Task: estimate the transition-state theory on optB88-vdW//r2SCAN+rVV10 result for the reaction [C6H4N3]* + MoCl5 → Cl* + [C6H4N3]MoCl4 at a full inhibitor layer of benzotriazole (bound by benzotriazole + OH* → C6H4N3* + H2O; 2.1 per nm²), less one molecule per cell, on amorphous SiO₂ with 4.1 OH/nm² (cell footprint 1.45 nm², gas pressure set to 10 Pa) (remark: not checked against measurements; from a constrained structure, not a true saddle; one patch of a glass that a learned potential made; the reference layer relaxed to a lower form; the slab has a lower form; with estimated vibrations).
Answer: log₁₀ of the net reaction rate per surface site (s⁻¹) at 250 °C, side reactions ignored -7.8, log₁₀ of the net reaction rate per surface site (s⁻¹) at 400 °C, side reactions ignored -6.3 and log₁₀ of the net reaction rate per surface site (s⁻¹) at 550 °C, side reactions ignored -5.3